Ba4Ni (Pm-3m, no. 221)
functional: DFT (LDA)
bulk modulus K: 21 GPa

Cs2ZnI4 (P21/m, no. 11), using the Cs2CdI4 cell parameters
functional: DFT-PBEsol
bulk modulus K: 5 GPa

Ir3Pd (Pmmn, no. 59)
functional: DFT-PBEsol
bulk modulus K: 333 GPa

La3RuSi (Pm-3m, no. 221)
functional: DFT (r2SCAN)
bulk modulus K: 59 GPa

RnF3 (P21/c, no. 14)
functional: PET-MAD-S 1.6+D3(BJ) (machine-learned potential)
bulk modulus K: 17 GPa

BeHgZn3S5 (Imm2, no. 44)
functional: DFT-PBEsol
bulk modulus K: 78 GPa

Hf3Pd5 (P4/mmm, no. 123)
functional: DFT (r2SCAN)
bulk modulus K: 174 GPa

LaTlSeTe (P-6m2, no. 187), using the YTlSeTe cell parameters
functional: DFT-PBEsol
bulk modulus K: 53 GPa